Simulation summary

Within r2SCAN meta-GGA, Sc3Mg4Al (space group Immm) is found to have an average Sc Bader charge of 1.06 e, an average Mg Bader charge of -0.12 e and an average Al Bader charge of -2.72 e.
osmium tetrabromide (space group Pbca, #61) was studied in r2SCAN+rVV10, where its average Os Bader charge equals 1.07 e and its average Br Bader charge equals -0.27 e.
Pt$_{5}$Cu$_{2}$Si (space group Pbam, #55) was studied in r2SCAN meta-GGA, where its average Pt Bader charge equals -0.49 e, its average Cu Bader charge equals 0.45 e and its average Si Bader charge equals 1.53 e.
Within r2SCAN+rVV10, Y$_{2}$Sc$_{4}$Te$_{9}$ (space group P$\bar{3}$c1, #165) is found to have an average Y Bader charge of 1.85 e, an average Sc Bader charge of 1.70 e and an average Te Bader charge of -1.17 e.
Within r2SCAN meta-GGA, Sr$_{2}$PdAu$_{3}$As$_{4}$ (space group P$\bar{4}$m2, #115) is found to have an average Sr Bader charge of 1.47 e, an average Pd Bader charge of -0.30 e, an average Au Bader charge of -0.56 e and an average As Bader charge of -0.24 e.
Within r2SCAN meta-GGA, TaFeRuZn (space group F$\bar{4}$3m, #216) is found to have an average Ta Bader charge of 1.10 e, an average Fe Bader charge of -0.15 e, an average Ru Bader charge of -1.06 e and an average Zn Bader charge of 0.10 e.
YTiNbO$_{6}$ (space group P2$_{1}$/c, #14) was studied in r2SCAN meta-GGA, where its average Y Bader charge equals 2.30 e, its average Ti Bader charge equals 2.33 e, its average Nb Bader charge equals 2.86 e and its average O Bader charge equals -1.25 e.
Ba2Au2Zn3 (space group C2/m) was studied in r2SCAN meta-GGA, where its average Ba Bader charge equals 1.15 e, its average Au Bader charge equals -1.11 e and its average Zn Bader charge equals -0.03 e.
Within r2SCAN meta-GGA, ScRuIrSn (space group F$\bar{4}$3m, #216) is found to have an average Sc Bader charge of 1.58 e, an average Ru Bader charge of -0.75 e, an average Ir Bader charge of -1.44 e and an average Sn Bader charge of 0.62 e.
Within r2SCAN meta-GGA, BaPtIn$_{3}$ (space group I4mm, #107) is found to have an average Ba Bader charge of 1.28 e, an average Pt Bader charge of -1.34 e and an average In Bader charge of 0.02 e.
Within r2SCAN meta-GGA, Fe$_{2}$RhPt (space group P4/mmm, #123) is found to have an average Fe Bader charge of 0.75 e, an average Rh Bader charge of -0.51 e and an average Pt Bader charge of -1.00 e.
Within r2SCAN+rVV10, C6H8AuN3 (space group C2/m, No. 12) is found to have an average Au Bader charge of 0.23 e, an average C Bader charge of 0.53 e, an average N Bader charge of -1.37 e and an average H Bader charge of 0.08 e.
AgCu$_{2}$F$_{8}$ (space group P2$_{1}$/c, #14) was studied in r2SCAN meta-GGA, where its average Ag Bader charge equals 1.38 e, its average Cu Bader charge equals 1.59 e and its average F Bader charge equals -0.57 e.
Within r2SCAN meta-GGA, V$_{6}$FeGa (space group Pm$\bar{3}$, #200) is found to have an average V Bader charge of 0.42 e, an average Fe Bader charge of -1.36 e and an average Ga Bader charge of -1.19 e.
Within r2SCAN+rVV10, C14H18BrClN2 (space group P-1) is found to have an average C Bader charge of 0.08 e, an average H Bader charge of 0.10 e, an average N Bader charge of -1.08 e, an average Br Bader charge of -0.12 e and an average Cl Bader charge of -0.76 e.
Within r2SCAN meta-GGA, Cs2MoAs2O9 (space group P-1) is found to have an average Cs Bader charge of 0.92 e, an average Mo Bader charge of 2.84 e, an average As Bader charge of 2.80 e and an average O Bader charge of -1.14 e.
Ca2Ag5Ga3 (space group Cmc21) was studied in r2SCAN meta-GGA, where its average Ca Bader charge equals 1.39 e, its average Ag Bader charge equals -0.50 e and its average Ga Bader charge equals -0.09 e.
Within r2SCAN+rVV10, BaRuCl$_{6}$ (space group C2/c, #15) is found to have an average Ba Bader charge of 1.63 e, an average Ru Bader charge of 1.41 e and an average Cl Bader charge of -0.51 e.
Sc12C5O (space group C2/m) was studied in r2SCAN meta-GGA, where its average Sc Bader charge equals 1.15 e, its average C Bader charge equals -2.38 e and its average O Bader charge equals -1.55 e.
Within r2SCAN meta-GGA, Mg2Ni12P7 (space group P-6) is found to have an average Mg Bader charge of 1.69 e, an average Ni Bader charge of 0.11 e and an average P Bader charge of -0.67 e.
CaPuO$_{2}$Br (space group P2$_{1}$/m, #11) was studied in r2SCAN+U, where its average Ca Bader charge equals 1.57 e, its average Pu Bader charge equals 2.00 e, its average O Bader charge equals -1.38 e and its average Br Bader charge equals -0.82 e.
Within r2SCAN meta-GGA, C4A3$ (space group I$\bar{4}$, #82) is found to have an average Ca Bader charge of 1.65 e, an average Al Bader charge of 2.57 e, an average S Bader charge of 4.09 e and an average O Bader charge of -1.63 e.
Within r2SCAN+U, Co2Fe3Sb(PO4)6 (space group P1) is found to have an average Co Bader charge of 1.52 e, an average Fe Bader charge of 2.07 e, an average Sb Bader charge of 3.25 e, an average P Bader charge of 3.90 e and an average O Bader charge of -1.50 e.
Within r2SCAN meta-GGA, Ca$_{2}$Ir$_{3}$AgSn$_{4}$ (space group P$\bar{4}$m2, #115) is found to have an average Ca Bader charge of 1.46 e, an average Ir Bader charge of -1.43 e, an average Ag Bader charge of -0.31 e and an average Sn Bader charge of 0.42 e.